DFT results

| Compound | Symmetry | Functional | Remark | Energy of mixing ΔE_mix (reference states: As2Te3 and P2Te3, both in space group C2/m) [meV atom⁻¹] |
|---|---|---|---|---|
| monoclinic AsPTe3 | Cm, No. 8 | CAM-B3LYP | doubtful: it includes the strain energy of another functional's geometry | 7.196 |